Crystal & Space group & System & Theory & Remark & Result \\
\hline
monoclinic InGaZnO$_4$ & P2/m & nearest-neighbor N$_{\mathrm{O}}$–Mg$_{\mathrm{Zn}}$ pair, cation-ordered structure, O site coordinated by 2 Ga + 2 Zn, average distance 2.03 Å, total magnetic moment 1 μB for q = +2 and 0 μB for q = +1, metastable configuration for q = +2 & HSE06 & one charge is never the lowest (negative U); the pair isn't bound at some charges & configuration coordinate displacement ΔQ for the +2/+1 transition 2.71 amu^½ Å; peak atomic displacement for the +2/+1 charge-state pair 0.19 Å \\
SiH2(NHtBu)2 adsorbed on bare TiN(111), ending in Ti & - & not dissociated, surface concentration 0.68E14 cm-2 & r2SCAN+rVV10 & the slab's magnetism is unchecked; the slab's magnetism is probably much exaggerated; at best metastable, as a reacted form is lower in r2SCAN+rVV10 & Bader charge on the adsorbate (net, positive for electron loss) -1.28 e; change in work function on adsorption (ΔΦ) -0.92 eV; absolute Hirshfeld spin moment of the adsorbate 0.38 μB \\
reaction Ti(C6H6)2(g) + SiH3N(CH3)2(g) → TiSi(s) + 2 C6H6(g) + CH3NCH2(g) + 2 H2(g) & - & - & ωB97M(2) with measured sublimation enthalpies and rev-vdW-DF2's formation energy of the solid & the same calculation in ωB97M-V missed its lab check & change in enthalpy on reaction, ΔH, at 298 K -0.34 eV \\
amorphous In-Ga-Zn oxide (In:Ga:Zn = 1:2:1) & - & metal atom (of those within 4 Å) whose 1s level changes most at interstitial H (charge +1) & HSE06 ΔSCF on r2SCAN geometries & not checked against measurements; a learned potential made the glass; without the cell's charged background, about 0.2 eV higher per unit of positive charge; some sites include a lasting rearrangement of the glass & lowest In 3d chemical shift from the mean indium binding energy in the defect-free film (10 sites where the atom is indium) 0.02 eV; highest In 3d core-level shift among 10 In sites, relative to the mean In 3d binding energy of the defect-free film 1.05 eV; In 3d core-level shift (CLS) averaged over the 4 sites with 5 O as bonded neighbours and referenced to the mean In binding energy in the defect-free film 0.67 eV; In 3d core-level shift (CLS) averaged over the 5 sites with 6 O as bonded neighbours and referenced to the mean In binding energy in the defect-free film 0.18 eV; Zn 2p BE shift vs. the defect-free film's Zn mean (average of 13 Zn sites) 0.29 eV; lowest Zn 2p chemical shift from the mean zinc binding energy in the defect-free film (13 sites where the atom is zinc) -0.39 eV \\
Ge & - & Ru$_{\mathrm{Ge}}$, at the measured lattice, charge -1, spin 1/2, about C3v symmetry, nucleus: Ge with 4 Ge at 2.44 to 2.45 Å, 7.94 Å from the atom with the most spin, mean of 3 alike & PBEsol on HSE06 geometries & sensitive to the k-mesh; rough, as it's sensitive to the k-mesh; the isotropic part lacks core polarization & ⁷³Ge Fermi contact hyperfine interaction -15.7 MHz; anisotropic ⁷³Ge hyperfine coupling constant b (A∥ = a + 2b) -0.25 MHz \\
rutile GeO$_2$ & P4$_2$/mnm & Nb$_{\mathrm{Ge}}$, total magnetization (μB): 0 for q = +1, 1 for q = 0 & r2SCAN & - & configuration coordinate displacement ΔQ for the +1/0 transition 0.96 amu^½ Å; peak atomic displacement for the +1/0 charge-state pair 0.06 Å \\
wurtzite BeO & P63mc & Er on Be's site & r2SCAN with HSE06 band edges & the carriers may be the host's own; this method missed its lab check & most positive thermodynamically stable charge state 1 e \\
zinc-blende GaAs & F-43m & Au on Ga's site, in its lowest form at each charge & HSE06 & - & thermodynamic transition level ε(-1/-2) relative to the valence band maximum at a hydrostatic volumetric strain of -1.5% 0.725 eV; thermodynamic transition level ε(-1/-2) relative to the valence band maximum at a hydrostatic volumetric strain of +1.5% 0.696 eV; (-1/-2) transition level above the valence band maximum under -2% biaxial (001) in-plane strain, for the lowest-energy orientation 0.723 eV; (-1/-2) transition level above the valence band maximum under +2% biaxial (001) in-plane strain, for the lowest-energy orientation 0.673 eV; (-1/-2) charge transition level above the VBM at -1% strain under uniaxial stress along [110], most favorable defect orientation 0.703 eV; (-1/-2) charge transition level above the VBM at +1% strain under uniaxial stress along [110], most favorable defect orientation 0.703 eV \\